First-principles data

Q: What does RPBE give for a single Sn adatom at a close-packed step of Ir(100) (remark: the same calculation in r2SCAN+rVV10 missed its lab check on barriers)?
A: The diffusion barrier for hops on the terrace above the step is 0.638 eV, the activation energy for adatom hopping along the foot of the step is 0.483 eV, the barrier for adatom descent by rolling over the step edge, from the upper-edge site is 0.899 eV and the Ehrlich–Schwöbel barrier via hopping (saddle-point energy at the step minus that on the terrace) is 0.279 eV.

Q: What does ωB97M-V//ωB97X-D3(BJ) give for the gas-phase dissociative electron attachment e⁻ + Ti(vinyl)(NMe2)3 → Ti(vinyl)(NMe2)2 + NMe2⁻ (remark: not checked against measurements)?
A: The thermodynamic threshold (T = 0 K) is 2.83 eV.

Task: estimate the harmonic transition-state theory on optB88-vdW//rev-vdW-DF2 result for the reaction HfNCl* + H* → HfN* + HCl* on Hf/N-terminated HfN(100) (remark: the same calculation in rev-vdW-DF2 missed its lab check on barriers; freeing the products takes more than this barrier; the path's real top is probably higher; only an estimate, as no saddle converged; a reactant or product has no intact minimum).
Answer: log10 of the forward rate coefficient in s⁻¹ per surface site at 200 °C, for unit coverages of the reactants -18.6, log10 of the forward rate coefficient in s⁻¹ per surface site at 300 °C, for unit coverages of the reactants -12.9 and log10 of the forward rate coefficient in s⁻¹ per surface site at 400 °C, for unit coverages of the reactants -8.8

Task: estimate the DFT (r2SCAN) result for an O atom (bonded to 3 Ga; 2.70 Å from the defect) at an O vacancy with one H 3.0 Å away (charge -1; as H on metal; the missing O was bonded to 3 Ga; the metals nearest to the vacant site are Ga at 1.4 Å, Ga at 1.7 Å, Ga at 2.2 Å, Ga at 3.5 Å and Ga at 3.5 Å) in amorphous ternary oxide containing indium and gallium in a mole ratio of 1 to 5 (remark: not checked against measurements; a learned potential made the glass; metals trap two of the electrons, and in HSE06 such forms are almost never as stable as charge +1; includes a lasting rearrangement of the glass; without the cell's charged background, about 0.2 eV higher per unit of positive charge; with the core hole its sign may differ).
Answer: O 1s binding energy shift in the initial-state approximation, relative to the O mean in the pristine film 0.60 eV and defect-induced initial-state shift in the O 1s binding energy of the same atom -0.06 eV